{"formula": "SiGe:S (F-43m, N_S = 7.3×10²⁰ cm⁻³, 3.12% of Ge sites)", "case": "ordered alloy, periodic array of neutral dopants, at the undoped r2SCAN lattice, site symmetry -43m, no spin-orbit coupling", "xc": "r²SCAN", "remark": "not checked against measurements; another form is close in energy, and other methods may prefer it; its carriers are neither clearly free nor bound", "position of the L conduction-band minimum relative to E_c before doping [eV]": 0.421}
{"formula": "GaP:Cd (F-43m, N_Cd = 7.7×10²⁰ cm⁻³, 3.12% of Ga sites)", "case": "periodic array of neutral dopants, at the undoped r2SCAN lattice, no spin-orbit coupling", "xc": "r²SCAN", "remark": "not checked against measurements", "position of the L conduction-band minimum relative to E_c before doping [eV]": 0.184, "L-valley energy relative to the conduction band edge (doped minus undoped) [eV]": -0.014, "position of the Γ conduction-band minimum relative to E_c before doping [eV]": 0.486, "conduction valley shift (E_Γ − E_c)_doped − (E_Γ − E_c)_undoped [eV]": 0.003}